Computed values

* Pb₃Zn₃WO₆(PO₄)₂ [P321]: a fit to the RPA's screening (on r²SCAN's bands) screening wavenumber 1.33 Å⁻¹
* matlockite (lead chlorofluoride): a fit to the RPA's screening (on r²SCAN's bands) screening wavenumber 1.29 Å⁻¹
* magnesium zinc nitride MgZn₂N₂ [P3̄m1]: a fit to the RPA's screening (on r²SCAN's bands) screening wavenumber 1.40 Å⁻¹
* rubidium lithium yttrium phosphide Rb₂LiYP₂ [P4̄m2]: a fit to the RPA's screening (on r²SCAN's bands) screening wavenumber 1.15 Å⁻¹
* Sr2NH2(NH2) [Imm2]: a fit to the RPA's screening (on r²SCAN's bands) screening wavenumber 1.22 Å⁻¹
* Ruddlesden–Popper Cs₂PbI₂Cl₂: a fit to the RPA's screening (on r²SCAN's bands) screening wavenumber 1.12 Å⁻¹
* Ge₂SbTe₂ [R3m]: a fit to the RPA's screening (on r²SCAN's bands) screening wavenumber 1.18 Å⁻¹
* MgZnP4 [P21/c]: a fit to the RPA's screening (on r²SCAN's bands) screening wavenumber 1.20 Å⁻¹
* sodium aluminum sulfide NaAlS₂ [Pna2₁]: a fit to the RPA's screening (on r²SCAN's bands) screening wavenumber 1.18 Å⁻¹
* LaBN₂ [R3̄c]: a fit to the RPA's screening (on r²SCAN's bands) screening wavenumber 1.41 Å⁻¹
* LuAP (LuAP): a fit to the RPA's screening (on r²SCAN's bands) screening wavenumber 1.52 Å⁻¹
* Si₂O₃(SO₄) [P4₁2₁2]: a fit to the RPA's screening (on r²SCAN's bands) screening wavenumber 1.33 Å⁻¹
* 2H-aluminum phosphide: a fit to the RPA's screening (on r²SCAN's bands) screening wavenumber 1.21 Å⁻¹
* zinc-blende ZnS: a fit to the RPA's screening (on r²SCAN's bands) screening wavenumber 1.28 Å⁻¹
* plumboselite (Pb₃O₂(SeO₃)): a fit to the RPA's screening (on r²SCAN's bands) screening wavenumber 1.26 Å⁻¹
* B1 silver bromide: a fit to the RPA's screening (on r²SCAN's bands) screening wavenumber 1.29 Å⁻¹
* barium thulium sulfide Ba₃Tm₂S₆ [R3̄c]: a fit to the RPA's screening (on r²SCAN's bands) screening wavenumber 1.25 Å⁻¹
* CsCaCl₃ (cesium calcium chloride) [R3̄c]: a fit to the RPA's screening (on r²SCAN's bands) screening wavenumber 1.26 Å⁻¹
* cesium lithium actinium bromide Cs₂LiAcBr₆ [Fm3̄m]: a fit to the RPA's screening (on r²SCAN's bands) screening wavenumber 1.18 Å⁻¹
* Th2SeS3 [Pmc21]: a fit to the RPA's screening (on r²SCAN's bands) screening wavenumber 1.35 Å⁻¹
* LiBH4 [Ama2]: a fit to the RPA's screening (on r²SCAN's bands) screening wavenumber 1.22 Å⁻¹
* delafossite LuAgO₂ [R3̄m]: a fit to the RPA's screening (on r²SCAN's bands) screening wavenumber 1.38 Å⁻¹
* ZnGeAsP [I212121]: a fit to the RPA's screening (on r²SCAN's bands) screening wavenumber 1.22 Å⁻¹
* rubidium thallium chloride RbTlCl₂ [Fm3̄m]: a fit to the RPA's screening (on r²SCAN's bands) screening wavenumber 1.25 Å⁻¹
* rubidium barium magnesium bromide Rb₂BaMgBr₆ [Fm3̄m]: a fit to the RPA's screening (on r²SCAN's bands) screening wavenumber 1.16 Å⁻¹
* InSBr (indium sulfide bromide) [Pmn2₁]: a fit to the RPA's screening (on r²SCAN's bands) screening wavenumber 1.17 Å⁻¹
* Li₂BeH₄ (lithium tetrahydroberyllate) [I4̄2d]: a fit to the RPA's screening (on r²SCAN's bands) screening wavenumber 1.18 Å⁻¹
* BiTeBr (bismuth tellurobromide) [P3m1]: a fit to the RPA's screening (on r²SCAN's bands) screening wavenumber 1.13 Å⁻¹
* ordered ZnTe₀.₆S₀.₄ [I4̄m2]: a fit to the RPA's screening (on r²SCAN's bands) screening wavenumber 1.21 Å⁻¹